Simulation summary

HSE06 hybrid DFT predicts that Taᵢ in monoclinic hafnium oxide in P2₁/c, monoclinic (charge +2, spin 1/2, about C1 symmetry, nucleus: O with 1 Ta at 2.12 Å and 4 Hf at 2.13 to 2.44 Å, 2.12 Å from the atom with the most spin) has a ¹⁷O A-tensor eigenvalue of smallest magnitude of -3.44 MHz, a ¹⁷O HFC principal value Aii (second largest in magnitude) of -4.07 MHz, an oxygen-17 hyperfine interaction tensor eigenvalue farthest from zero of -11.9 MHz and a core contribution to the ¹⁷O Fermi contact term of 1.63 MHz.